Computed values

r2SCAN+rVV10 predicts that the Zn interstitial in ordered Mg0.75Cd0.25Te [P-43m] (ordered alloy) has a net atomic charge of Zn from Bader analysis, defect charge state +2 of 0.56 e and a net atomic charge of Zn from Bader analysis, defect charge state 0 of -0.26 e. r2SCAN+rVV10 gives the Zn interstitial in ordered Ga0.5Al0.5Sb [P-4m2] (ordered alloy) (remark: this charge state isn't settled) a net atomic charge of Zn from Bader analysis, defect charge state +2 of 0.25 e and a net atomic charge of Zn from Bader analysis, defect charge state 0 of -0.12 e. r2SCAN+rVV10 predicts that the reaction Zn (adatom) + In (top layer) → Zn (top layer) + In (adatom) (incorporation of an adatom) on unpassivated clean InAs(110) surface (1.57 nm² supercell) has a Bader charge on the Zn atom in the adatom position of 0.21 e and a Bader charge of the Zn atom in the top layer of 0.54 e. r2SCAN+rVV10 gives the Zn interstitial in stibnite Sb2S3 a net atomic charge of Zn from Bader analysis, defect charge state +2 of 0.96 e and a net atomic charge of Zn from Bader analysis, defect charge state 0 of 0.75 e.